First-principles data

cubic iron (Fe) [Im-3m], sheared along [001] on (110), cell otherwise free to relax / PBEsol (remark: past the first instability in PBEsol) / bond length d of the most stretched Fe–Fe pair at a shear strain of 24.5%: 2.802 angstrom / bond length d of the most stretched Fe–Fe pair at a shear strain of 28%: 2.861 angstrom / bond length d of the most stretched Fe–Fe pair at a shear strain of 31.5%: 2.919 angstrom / bond length d of the most stretched Fe–Fe pair at a shear strain of 35%: 2.977 angstrom